First-principles data

Crystal  Space group  Case  Method  Remark  Result
CdRhYZn3  R3m, rhombohedral  -  HSE06  doubtful: it includes the strain energy of another functional's geometry  energy of mixing from YRhZn4 and YRhCd4 in the F-43m structure 25.99 meV/atom
PdAuIn4  P4/mmm  (101) surface, 3.7 Å film  HISS  doubtful  work function 4.1 eV